Computed values

Within r2SCAN+rVV10, an uncharged 180° domain wall in an SnS-type monolayer of Ge2SSe (Ge and S above, Ge and Se below) (started between two rows, two walls per 10 cells) (remark: not checked against measurements; the wall may be at a saddle, and functionals differ widely) is found to have a DW energy EDW (negative if the striped state is preferred) of 173.53 meV/Å, a wall width from the steepest gradient between rows of 3.2 Å and a maximum polar displacement between domain walls normalized to the single-domain value of 1.04. A defect pair of an O dopant on an As site and an O dopant on an As site in AlAs (charge +2, C2v symmetry, local vibrational mode: the 8th highest of 10 found about its light atoms, in a phonon gap) was studied in r2SCAN meta-GGA (remark: further local modes may be missing), where its kinetic energy fraction of the mode localized on an As atom near the defect equals 0.02. A defect pair of a monovacancy and F in an interstitial position in Ge (at the measured lattice, charge -3, atom: F with 1 Ge at 1.79 Å, part of the defect) was studied in PBEsol ΔSCF on r2SCAN geometries (remark: such values missed their lab check, which had only other elements; one k-point can split like atoms by about 0.3 eV), where its F 1s core-level shift with respect to the fluorine interstitial in the -1 charge state equals 1.42 eV. A gain peak (mostly the antisymmetric deformation of CH3 bonded to O) in the infrared difference spectrum (after less before, reacting groups only, field normal to the surface, 20 cm-1 line width) of the step O-H* + SiMe3(OMe) → O-SiMe2(OMe)* + CH4 on amorphous SiO2 with 4.1 OH/nm² (A_cell = 1.5 nm²) was studied in r2SCAN+rVV10 (remark: not checked against measurements; one small patch, and a learned potential made the glass; the product may have lower forms), where its ΔIIR gained per cell (equal-height single line) equals 4.5 km/mol. Within r2SCAN+rVV10//rev-vdW-DF2, the reaction Ru(cymene)(chd)* → Ru(chd)* + cymene* on Ru(0001) precovered with 3.8 NH per nm² (1.59 nm² cell, chd: 1,3-cyclohexadiene, cymene: p-cymene) (remark: the same calculation in rev-vdW-DF2 missed its lab check on clean surfaces' barriers; DFT didn't follow the whole path; the saddle is mainly another motion than the bond's breaking) is found to have an activation energy (Ea) relative to the adsorbed reactant state of 0.93 eV. A top Y atom (originally bonded to 3 O and 3 F) carrying 2 OCH3 (the surface has 2 F fewer) on fluorinated bixbyite Y2O3(111) with 3.1 F/nm² (A = 1.94 nm² per surface cell) was studied in r2SCAN+rVV10, where its Y Bader charge equals 2.23 e, its total Bader charge of the ligands equals -1.59 e, its outward shift of the Y atom equals 0.00 Å, its shortest surface bond of the Y atom equals 2.19 Å and its CN of Y to the surface (remaining bonds, excluding ligands) equals 4. the gas-phase protolysis Ir(acac)(CO)2 + (CH3)2NNH2 → Ir(CH3N(CH3)NH)(CO)2 + Hacac (Hacac: acetylacetone (enol), acac: acetylacetonate) was studied in ωB97X-D3(BJ), where its R_Ir–O (reacting bond in reactant 1) equals 2.04 Å, its BO_Mayer(Ir–O) of the reacting bond in reactant 1 equals 0.94, its q(Ir) (Hirshfeld, reactant 1) equals 0.09 e, its internuclear distance of the reacting H–N bond in the second reactant equals 1.01 Å and its MBO(H–N) for the reacting bond in the second reactant equals 0.99. Within r2SCAN meta-GGA, interstitial C at the asymmetric 52.2° grain boundary (3 -4 0)/(2 -11 10) (Σ75) in fcc Ir (site ranked 145 of 160 from the most stable by a learned potential, 0.9 solute atoms per nm²) (remark: it moved off that site as it relaxed) is found to have a minimum C–Ir separation of 1.96 Å, a carbon solute charge by Bader partitioning of -0.52 e and a Voronoi volume of the carbon solute atom of 10.8 Å^3. Within r2SCAN+rVV10, the etch step (*N)2(*NH)SiCl + H2O(g) → (*N)2SiCl(OH)···*NH2 (H2O adding across the Si-N back bond (to *NH)) on β-Si3N4(0001) with 6.0 Cl and 6.0 NH per nm² (1.50 nm² cell) (remark: one edge is a state of the slab's back) is found to have a highest occupied level of the slab relative to the vacuum level before reaction of -6.42 eV and a lowest unoccupied level of the slab relative to the vacuum level before reaction of -1.85 eV. Within PBEsol ΔSCF on r2SCAN+rVV10 geometries, a surface O atom (bonded to 2 H and Hf; donating an H bond to F; 0.2 Å above the adsorbate-free surface's top heavy atom) beside reacted HF (split into F (on Hf) and H (on O)) on hydroxyl-terminated monoclinic HfO2 (-111) (terminal OH: 2.3 nm⁻², bridging OH: 2.3 nm⁻², H2O: 2.3 nm⁻²) (adsorbate coverage of 0.76 per nm²) (remark: its lab check passed, but had no case like this; other products may be lower) is found to have an O 1s binding energy (referenced to the vacuum level of the adsorbate-free surface, calibrated to one measured line) of 538.45 eV and an oxygen 1s core-electron binding energy shift (ΔCEBE) from the same level in the substrate of 3.57 eV. A defect pair of a Ga dopant on an Al site and a Ga dopant on an Al site in AlN (charge 0, atom: Ga with 4 N at 1.94 to 1.95 Å, part of the defect) was studied in HSE06 ΔSCF on r2SCAN geometries (remark: such values missed their lab check, which had only other elements), where its ΔEB(Ga 2p) relative to Ga_Al (q = 0) equals -0.03 eV. B on Si's site with added H near the interface of pseudomorphic Si0.75Ge0.25 on Si(001) (within Si0.75Ge0.25, 0.7 Å from interface no. 1) was studied in HSE06 hybrid DFT (remark: one site in one model; the passivant doesn't stay bonded at the defect), where its integrated spin density in charge state -2 equals 0.00 μB. An O atom (bonded to 3 Ga; 3.07 Å from the defect) at an O vacancy holding one H (charge -1; as H on metal; the missing O was bonded to 3 Ga; nearest metals Ga at 1.5 Å, Ga at 1.5 Å, Ga at 1.8 Å, Ga at 3.3 Å and Ga at 3.5 Å) in amorphous Ga-Zn oxide (Ga:Zn = 5:1) was studied in r2SCAN meta-GGA (remark: such values missed their lab check; a learned potential made the glass; metals trap two of the electrons), where its ¹⁷O quadrupolar coupling constant C_Q equals 5.75 MHz and its quadrupole asymmetry parameter η equals 0.12. An In dopant on a Sn site in rutile SnO2 [P42/mnm] (charge +1, spin 1, about C2v symmetry, nucleus: In with 6 O at 2.06 to 2.31 Å, part of the defect, 2.3 Å from the atom with the most spin) was studied in DD-PBE0 on HSE06 geometries (remark: the isotropic part lacks core polarization), where its isotropic hyperfine coupling constant a_iso for ¹¹⁵In equals -43.8 MHz and its axial component of the ¹¹⁵In hyperfine tensor, (A∥ − a_iso)/2 equals -1.10 MHz. the reaction 2 Co(iPr-amd)2(g) + SiCl4(g) → Co2Si(s) + 4 CH3CH(CH3)NC(CH3)NC(CH3)CH3(g) + 4 HCl(g) (iPr-amd: N,N'-diisopropylacetamidinate) was studied in ωB97M-V with measured sublimation enthalpies and rev-vdW-DF2's formation energy of the solid (remark: this method missed its lab check), where its enthalpy of reaction at 298 K equals 3.60 eV. An O atom (neighbours Ga at 1.90 Å (which has 5 O), Zn at 2.05 Å (4 O), Zn at 2.06 Å (4 O), In at 2.16 Å (7 O)) in amorphous InGaZnO_x (In/Ga/Zn molar ratio 4/1/1) (melt-quench model no. 6, without defects, 1 eV smearing, energy calibration from the experimental ZnO peak position) was studied in LAK with a full core hole on r2SCAN geometries (remark: such values missed their lab check; a learned potential made the glass), where its oxygen K-edge absorption peak energy (5th of 5 peaks) equals 544.7 eV.